clean Pt(111), one impact of a neutral 6.8 eV Xe atom, θi = 45° from the normal, impact parameters b1 = 1.84 Å and b2 = 1.91 Å (both top-layer Pt), Ts = 0 K, depth = 0 at the topmost host atom, negative above
functional: r2SCAN molecular dynamics
remark: one trajectory, not a mean
E_kin of the slab at 113 fs: 0.31 eV
E_kin of the slab at 134.2 fs: 0.98 eV
E_kin of the slab at 189.1 fs: 1.11 eV
E_kin of the slab at 242.4 fs: 0.85 eV
E_kin of the slab at 295.2 fs: 0.89 eV
E_kin of the slab at 348.2 fs: 1.42 eV

H2(ads) on Ti5Si3(0001) with Si/Ti termination
functional: r2SCAN+rVV10//rev-vdW-DF2
remark: the same calculation in rev-vdW-DF2 missed its lab check on binding energies; run without spin, with rev-vdW-DF2's change with spin added; the program warned about an electronic state
ΔG of adsorption at 200 °C and a pressure of 10 Pa, harmonic adsorbate model: 0.54 eV
ΔG of adsorption at 300 °C and a pressure of 10 Pa, harmonic adsorbate model: 0.73 eV
ΔG of adsorption at 400 °C and a pressure of 10 Pa, harmonic adsorbate model: 0.91 eV

dissociation of adsorbed SiHCH3 into SiCH3* and H* on Si-terminated C54 TiSi2(111)
functional: harmonic transition-state theory on optB88-vdW//rev-vdW-DF2
remark: the same calculation in rev-vdW-DF2 missed its lab check on barriers
log10 k_fwd (s⁻¹) at 200 °C: 8.3
log10 k_fwd (s⁻¹) at 300 °C: 9.1
log10 k_fwd (s⁻¹) at 400 °C: 9.6
log10(k_rev/s⁻¹) at 300 °C, per site at unit coverages: 9.4

thermal ALD process for CoSi2 with Co(CO)3(NO) as the first precursor and SiH3CH3 as the second reactant on Si-terminated CoSi2(111), doses: 10 Pa for 2 s then 100 Pa for 10 s, with 5 s purges
functional: a mean-field microkinetic model on optB88-vdW//rev-vdW-DF2 (worse than guessing on published processes)
remark: this model missed its lab check; the model has no sink for the precursor's carbon, so any that stays limits growth; saturation is unsure, as dense layers rebuild the surface; no growth of CoSi2, with solid C favoured; that may be false, as this functional puts deposition too far uphill
net areal density of Co atoms added per cycle at 200 °C: 0.00 atoms/nm²
net areal density of Si atoms added per cycle at 200 °C: 0.00 atoms/nm²

gas-phase dissociation Mo(NtBu)2(OH)2⁻ → Mo(NtBu)2(OH)⁻ + OH
functional: ωB97M-V//ωB97X-D3(BJ)
remark: not checked against measurements
E_diss at 0 K: 3.72 eV

lone copper adatom on a pseudomorphic Pd monolayer film on Ru(0001)
functional: r2SCAN+rVV10
remark: the added element's arrangement is assumed
shortest distance to an Pd atom at the transition state of the lowest-barrier hop: 2.41 Å
adatom height at the transition state of the easiest hop, relative to the clean surface's outermost atom: 1.91 Å
atoms-in-molecules (AIM) charge at the saddle point of the minimum-barrier hop: 0.21 e
abs(μ_spin) on the adatom (Hirshfeld, easiest-hop saddle): 0.00 μ_B

pristine TiN(100), tetrakis(dimethylamido)hafnium adsorbed on a full inhibitor layer of ethanol (bound by EtOH → C2H5O* + ½ H2; 6.7 per nm²), less one molecule per cell,, 1.78 nm² supercell, gas pressure 10 Pa
functional: transition-state theory on r2SCAN+rVV10
remark: not checked against measurements; with estimated vibrations
log10 of the equilibrium fractional coverage by the intact molecule at 250 °C, ignoring reactions: -9.0

NiBi2 in C2/m, r2SCAN structure, axes b < c < a
functional: r2SCAN + SOC + Boltzmann transport with a constant relaxation time
remark: the same calculation in r2SCAN missed its lab check on Hall coefficients for a constant mean free path; the mean Hall coefficient's sign depends on the scattering that is assumed
295 K ordinary Hall coeff. (low field, avg. over directions, − for electrons, + for holes): -2.53 ×10⁻¹⁰ m³/C

solid Ga2(dmap)2(Me)4, molecular crystal, space group P21/c, 4 formula units per primitive cell, hypothetical packing copied from the In analogue, an ordered model of a disordered crystal
functional: rev-vdW-DF2
closest intermolecular Ga···C contact: 4.28 Å

α-cristobalite SiO2(101) slab bearing 4.9 single silanols (≡Si-OH) per square nanometer of surface, band of the Si-O stretch of O bonded to Hf and Si (mixed with the Hf-O stretch of O bonded to Hf and Si; motion of the slab's own bonds; one mode per cell) at the reacting site after the step O-Hf(C5H5)(NMe2)2* → O-HfH(C5H5)(NMe2)* + MeN=CH2 (earlier: HfCp(NMe2)3 binds at O-H and loses NMe2 as HNMe2), in-plane cell area of 1.6 nm²
functional: DFT-PBEsol
remark: not checked against measurements; the product may have lower forms; rough, from few k-points
IR intensity per cell summed over both in-plane directions: 150 km/mol

1T-hafnium disulfide, W_i center, chemical potentials referenced to the elemental phases
functional: DFT-HSE06
remark: a lower state may be missing; not converged with the cell's size; a hybrid suits this metal reservoir poorly; not checked against measurements
E_f(q = +4, EF = E_VBM): -2.07 eV

amorphous In-Ga-Zn-O (In:Ga:Zn = 2:2:1), O atom (bonded to 2 In and 2 Zn at 1.96 to 2.24 Å), defect-free quenched configuration #8
functional: DFT-r2SCAN
remark: such values missed their lab check; a learned potential made the glass
¹⁷O C_Q: 2.81 MHz
quadrupole asymmetry parameter η: 0.56

SiI2CH2CHCH2* → SiICH2CHCH2* + I* step on the Si-terminated IrSi(011) slab (axes b < a < c)
functional: rev-vdW-DF2
remark: not checked against measurements
energy of reaction with all species adsorbed separately: -0.63 eV

amorphous HfO2/amorphous Al2O3 heterostructure, mean line of the regular Hf atoms inside the amorphous HfO2 in a stack
functional: r2SCAN ΔSCF on HSE06 geometries
remark: one small model of the interface
EB(Hf 4f, solid, from a-HfO2 VBM) − EB(Hf 4f, HfF4 gas, from E_vac): -10.76 eV

monoclinic zirconium dioxide in P21/c, C_O–H_i complex, charge +3, at a 3-fold site of O, C1 symmetry, atom: the defect's H, with 1 C and 1 Zr as neighbours
functional: DFT-r2SCAN
on-site IFC along the stiffest principal axis (rest of the lattice fixed): 33.3 eV/Å²
on-site force constant along the intermediate principal axis (all other atoms fixed): 7.12 eV/Å²
on-site IFC (softest axis, other atoms fixed): 3.99 eV/Å²
H − D isotopic difference in harmonic zero-point vibrational energy (ZPVE): 95 meV

gas-phase dissociation PtMe3(OH)⁻ (in loosely held pieces) → PtMe2(OH) + CH3⁻
functional: ωB97M-V//ωB97X-D3(BJ)
remark: not checked against measurements
E_diss at 0 K: 3.89 eV

dissociation of adsorbed CH2C(CH2)NH2 into CH2C(CH2)NH* and H* on Al-terminated θ-CuAl2(001)
functional: harmonic transition-state theory on rev-vdW-DF2
remark: this method missed its lab check on barriers; the surface itself rearranges
log10(k_rev/s⁻¹) at 300 °C, per site at unit coverages: -0.4

ferroelectric Pca21-phase HfO2 with uncompensated V_O (1.56% of O sites), (001) film at -2% biaxial strain, Hf32O63 cell, uniform polarization reversal with oxygen crossing the cation planes, through Pbcm
functional: r2SCAN+rVV10
transition-state volume per cation: 31.79 Å³
computed E_gap (at the transition state): 2.50 eV

gas-phase reaction HfCpCl3 + cyclo[NHSiH2NHSiH2] → Hf(cyclo[NSiH2NHSiH2])Cl3 + CpH, second reactant: a molecular model of a silazane ring of two Si; surface modeled: silicon nitride
functional: ωB97X-D3(BJ)
remark: a structure keeps a stray imaginary mode
length of the hydrogen–nitrogen bond that reacts in the second reactant: 1.00 Å
Mayer bond order of the reacting H-N bond in the second reactant: 0.96

3C-silicon carbide, Ta_C center, chemical potentials referenced to the elemental phases
functional: DFT-HSE06
remark: a hybrid suits this metal reservoir poorly; not checked against measurements
E_form (EF at midgap): 7.97 eV
favoured charge state with the Fermi energy at the middle of the band gap: 1 e
E_f(q = +3, EF = E_VBM): 5.24 eV
E_f(q = +1, EF = E_VBM): 6.86 eV

clean W(110), reaction Ta(NMe2)5 → Ta(NMe2)4* + NMe2* (Ta(NMe2)5 = pentakis(dimethylamido)tantalum) at a full inhibitor layer of bis(dimethylamino)dimethylsilane (bound by SiMe2(NMe2)2 → SiC4H12N* + C2H6N*; 1.3 per nm²), less one molecule per cell,, 1.48 nm² supercell, gas pressure 10 Pa
functional: transition-state theory on optB88-vdW//r2SCAN+rVV10
remark: not checked against measurements; with estimated vibrations
base-10 logarithm of the reverse rate coefficient in s⁻¹ at 250 °C: -4.0
decadic logarithm of the reaction probability per incident molecule at 250 °C: -9.5

CrO2⁺ formation from gaseous CrO3⁺ by neutral loss of O
functional: ωB97M-V//ωB97X-D3(BJ)
remark: not checked against measurements; unsure, as CCSD(T) disagrees; the double hybrid and the other functionals disagree
E_diss at 0 K: 2.34 eV

amorphous Ga2O3, O atom (bonded to 3 Ga; 3.16 Å from the defect) at interstitial H (charge +1; as a hydroxyl; nearest metals Ga at 2.4 Å, Ga at 2.5 Å, Ga at 2.8 Å, Ga at 3.3 Å and Ga at 3.3 Å)
functional: DFT-r2SCAN
remark: such values missed their lab check; a learned potential made the glass; includes a lasting rearrangement of the glass
¹⁷O C_Q: 4.91 MHz
quadrupole asymmetry parameter η: 0.70

the gas-phase reaction CH3NC(CH3)NCO → CH3NC(CH3)N + CO
functional: CCSD(T)//PBE0-D3(BJ)
remark: not checked against measurements; the program warned about an electronic state; a species has a lower, rearranged form
ΔHr(T = 298 K): 330.6 kJ mol⁻¹

sinoite (disilicon dinitride oxide), Na_i center, dopant-favourable growth limit, μ_Na − μ_Na(elemental) = -0.78 eV
functional: r2SCAN with HSE06 band edges
remark: a lower state may be missing; not checked against measurements
E_f(q = +1, EF = E_VBM): -3.16 eV
E_form (EF at midgap): 0.15 eV

clean Cu(111), reaction HfCpCl3 → Hf(C5H5)Cl2* + Cl* (HfCpCl3 = trichloro(cyclopentadienyl)hafnium) at a full inhibitor layer of butanethiol (bound by BuSH → C4H9S* + ½ H2; 6.1 per nm²), less one molecule per cell,, A = 1.48 nm² per cell
functional: r2SCAN+rVV10
remark: not checked against measurements
TS energy relative to separated reactants: 1.89 eV
surface reaction barrier starting from the adsorbed state: 2.46 eV
ΔETS = ETS(with inhibitor) − ETS(without inhibitor), best site on each surface: 2.97 eV

the gas-phase dissociative electron attachment e⁻ + RuI(CO)2 → RuI(CO)⁻ + CO
functional: B2GP-PLYP-D3(BJ)//ωB97X-D3(BJ)
remark: not checked against measurements
Eth (thermochemical, 0 K): -0.47 eV

ZrSiO4 in I41/amd, Nb on Si's site
functional: DD-RSH-CAM
remark: this method missed its lab check
maximum stable charge state: 1 e
minimum stable charge state: -1 e

H_i defect in amorphous In-Ga-Zn oxide, cation ratio In:Ga:Zn = 4:1:1
functional: DFT-HSE06
remark: a learned potential made the glass; not checked against measurements; only 5 of 28 sites gave a value; in r2SCAN it would probably ionise first at most sites; a larger cell would probably lower r2SCAN's barrier at most sites
standard deviation over sites of the lowest single-hop barrier, charge -1, from H on metal to a hydroxyl: 0.50 eV

(Ca, Ti)-codoped w-AlN with Ca on 16.7% and Ti on 16.7% of cation sites, (0001) film, +2% epitaxial strain, one Al32Ca8Ti8N48 SQS supercell
functional: r2SCAN+rVV10
average Born dynamical charge of N transverse to the c axis: -2.71 e
mean Born effective charge of nitrogen parallel to the c axis: -2.86 e

shorted parallel-plate capacitor made of (0001)-oriented WZ Al0.75Sc0.25N and (111)-oriented, silicon-terminated NiSi2 electrodes, 8 cation planes thick, ordered alloy with zigzag chains of the rarer cation, fluorite-type NiSi2 strained to fit the film, abrupt single-domain model, at the interface that the polarization points toward
functional: r2SCAN+rVV10
remark: not checked against measurements
number of contacts per unit area between film Sc and electrode Si atoms: 8.4 per nm²
minimum Sc(film)–Si(electrode) interatomic distance d_min: 3.08 Å
average Sc–Si contact length (Sc in the film, Si in the electrode): 3.10 Å

low-density non-crystalline InGaZnO4 (mass density 4.75 g/cm³), In atom (with a share of the trapped electrons; neighbours O at 2.13, 2.20, 2.25 and 2.26 Å; nearest metal Zn at 2.61 Å; 2.6 Å from the defect) at interstitial H (charge -1; as a hydroxyl; nearest metals Zn at 2.3 Å, Ga at 2.3 Å, In at 2.6 Å, In at 2.8 Å and In at 2.8 Å)
functional: HSE06 on r2SCAN geometries
remark: such values missed their lab check, which had only other elements; a learned potential made the glass; it may ionize in a larger cell; metals trap two of the electrons, and in HSE06 such forms are almost never as stable as charge +1; includes a lasting rearrangement of the glass
¹¹⁵In quadrupolar coupling constant C_Q: -264 MHz
quadrupole asymmetry parameter η: 0.57